DFT results

Crystal; Symmetry; System; Functional; Remark; Result
Al2K2P2S; C2/m, no. 12; -; PBEsol; -; volume 24.0 Å³ per atom
Cd2PbSnSeTe3; Pm, no. 6; -; LDA; -; volume 32.2 Å³ per atom
Zr2TiNbN4; I4/mmm; -; LDA; -; density of states within about 0.2 eV of the Fermi level 0.433 states/eV per atom
Ti3Ru; P4/mmm; -; HSE06; -; volume 15.7 Å³ per atom
H2P2ZrO6; P-3, no. 147; -; LDA; -; energy of formation -2.41 eV per atom
Zr3Cd2O8; C2/m, no. 12; uniaxial [001] strain of -0.8%; PET-MAD-S 1.6 (machine-learned potential); -; "energy relative to the unstrained cell 0.531 meV/atom; uniaxial stress, positive in tension -1.383 GPa"
Sn3Ir2Sc3; P-62m, no. 189; -; PBEsol; -; volume 19.3 Å³ per atom
SnTaBa2O6; P4/mmm, no. 123; -; LDA; doubtful: it includes the strain energy of another functional's geometry; energy of formation -2.91 eV per atom
Al2GaInSb4; P-4m2, no. 115; under an applied pressure of 3 GPa; r2SCAN; -; calculated smallest direct gap 0.997 eV
Hf2SSe2Te; P3m1, no. 156; uniaxial [11-20] strain of +0.75%; r²SCAN+D3(BJ); -; calculated band gap 0.00 eV
AgPS; Pnma; +2.4% biaxial strain in the (001) plane; PET-OMAD-S (machine-learned potential); -; volume 20.4 Å³ per atom
Mo2TaTiGe2; P4mm, no. 99; -; LDA; -; energy of formation -0.32 eV per atom